At the DFT-LDA level, TaFeGe [P-62m] (moments aligned ferromagnetically) shows an average DOS within approximately ±0.4 eV of the Fermi level of 0.753 states/eV per atom and a largest atomic spin magnetic moment of 0.000 μB.